In₄GaAs₄Sb (Cm, monoclinic) by PBEsol (remark: without LO-TO splitting) → highest zone-center phonon 240 cm⁻¹
indium tin antimonide InSnSb (P3m1, trigonal) by SevenNet-l3i5 (machine-learned potential) (remark: without LO-TO splitting) → highest zone-center phonon 110 cm⁻¹
Ga₄AlP₃Sb₂ (Cm, monoclinic) by PBEsol (remark: without LO-TO splitting) → highest zone-center phonon 419 cm⁻¹
copper aluminum fluoride CuAlF₆ (R3̄, rhombohedral) by SevenNet-l3i5 (machine-learned potential) (remark: without LO-TO splitting) → highest zone-center phonon 571 cm⁻¹
Ti5PdSb2 (I4/mcm) by PBEsol (remark: without LO-TO splitting) → highest zone-center phonon 322 cm⁻¹
Ti-Ta-Sn compound Ti₂TaSn (P4/mmm, tetragonal) by PET-OMat-S (machine-learned potential) (remark: without LO-TO splitting) → highest zone-center phonon 242 cm⁻¹
La₂Sc₂Sb₂P (I4/mmm, tetragonal) by PET-OMat-S (machine-learned potential) (remark: without LO-TO splitting) → highest zone-center phonon 497 cm⁻¹
La-Y-Au compound La₄YAu₅ (P4/mmm, tetragonal) by SevenNet-0 (machine-learned potential) (remark: without LO-TO splitting) → highest zone-center phonon 112 cm⁻¹
Zr-Fe-Cu compound Zr₃FeCu (C2/m, monoclinic) by EAM (force field) (remark: doubtful: it relaxed to a cell whose proportions differ from the given one's by over 8%; without LO-TO splitting) → highest zone-center phonon 304 cm⁻¹
Ru-Co-Cu compound RuCo₂Cu (I4̄m2, tetragonal) by MACE-MPA-0 (machine-learned potential) (remark: without LO-TO splitting) → highest zone-center phonon 237 cm⁻¹
ordered Cs₀.₂Rb₀.₈F (C2/m, monoclinic) by PET-MAD-S 1.6 (machine-learned potential) (remark: without LO-TO splitting) → highest zone-center phonon 231 cm⁻¹
niobium chromium aluminum carbide Nb₃CrAl₂C₂ (P3m1, trigonal) by PBEsol (remark: without LO-TO splitting) → highest zone-center phonon 667 cm⁻¹
Ru-Cu-Al compound Ru₂CuAl₆ (C2/m, monoclinic) by MACE-MPA-0 (machine-learned potential) (remark: without LO-TO splitting) → highest zone-center phonon 403 cm⁻¹
ordered Ta₀.₅Nb₀.₅C (I4₁/amd, tetragonal) by PBEsol (remark: without LO-TO splitting) → highest zone-center phonon 625 cm⁻¹
Pd-Ni-Sn compound PdNiSn₄ (P2₁/c, monoclinic) by PBEsol (remark: without LO-TO splitting) → highest zone-center phonon 234 cm⁻¹
ScSbSe3 (R3m) by LDA (remark: without LO-TO splitting) → highest zone-center phonon 273 cm⁻¹
Fe-Pt-Pd compound Fe₃Pt₂Pd (P4/mmm, tetragonal) by EAM (force field) (remark: without LO-TO splitting) → highest zone-center phonon 238 cm⁻¹
Rb₂Cd₂SSe₂ (C2/m, monoclinic) by PBEsol (remark: without LO-TO splitting) → highest zone-center phonon 336 cm⁻¹
NaF3 (R-3m) by vdW-DF2 (remark: without LO-TO splitting) → highest zone-center phonon 470 cm⁻¹
TaMo6 (R-3) by PET-OMat-S (machine-learned potential) (remark: without LO-TO splitting) → highest zone-center phonon 237 cm⁻¹
Sc3CoAg2 (Cmmm) by PBEsol (remark: without LO-TO splitting) → highest zone-center phonon 256 cm⁻¹
Co-Ni-Cu compound Co₂Ni₃Cu₂ (I4mm, tetragonal) by PET-OMat-S (machine-learned potential) (remark: without LO-TO splitting) → highest zone-center phonon 279 cm⁻¹
scandium zirconium nitride Sc₅ZrN₆ (C2/m, monoclinic) by MACE-MPA-0 (machine-learned potential) (remark: without LO-TO splitting) → highest zone-center phonon 620 cm⁻¹
HfGeSi₂O₈ (Cmm2, orthorhombic) by SevenNet-0 (machine-learned potential) (remark: without LO-TO splitting) → highest zone-center phonon 876 cm⁻¹
Mg-Ta-Rh compound MgTaRh₂ (P4/mmm, tetragonal) by MACE-MPA-0 (machine-learned potential) (remark: without LO-TO splitting) → highest zone-center phonon 239 cm⁻¹
Ba-Ag-In compound Ba₄AgIn (P4/mmm, tetragonal) by PET-OMat-S (machine-learned potential) (remark: without LO-TO splitting) → highest zone-center phonon 90 cm⁻¹
TiCo3Al2 (Cmmm) by PET-OMat-S (machine-learned potential) (remark: without LO-TO splitting) → highest zone-center phonon 384 cm⁻¹
Hf-Zr-Ag compound HfZrAg (P4/mmm, tetragonal) by PBEsol (remark: without LO-TO splitting) → highest zone-center phonon 189 cm⁻¹
IrCoNi2Al4 (I4mm) by PBEsol (remark: without LO-TO splitting) → highest zone-center phonon 380 cm⁻¹
Y-Sc-Pd compound YSc₄Pd₅ (P4/mmm, tetragonal) by PET-OMAD-S (machine-learned potential) (remark: without LO-TO splitting) → highest zone-center phonon 264 cm⁻¹
Hf-Mn-Rh compound Hf₅MnRh₄ (P4/mmm, tetragonal) by PBEsol (remark: without LO-TO splitting) → highest zone-center phonon 235 cm⁻¹
Ti₄ZnGeC₂ (P6̄m2, hexagonal) by PET-MAD-S 1.6 (machine-learned potential) (remark: without LO-TO splitting) → highest zone-center phonon 635 cm⁻¹